Computed values

crystal, space group, case, theory, lattice thermal conductivity [W/(m K)], isotopically pure lattice thermal conductivity [W/(m K)], lattice thermal conductivity in 100 nm grains [W/(m K)], lattice thermal diffusivity [mm²/s], isochoric heat capacity [MJ/(m³ K)], heat capacity weighted anharmonic linewidth percent of frequency
ScAsS3, #62, calculated at 600 K, r2SCAN+rVV10, 1.9, 1.9, 1.6, 1.0, 1.82, 4.0
BaCrSe2F, #11, calculated at 600 K, DFT (r2SCAN), 1.3, 1.3, 1.1, 0.72, 1.77, 4.8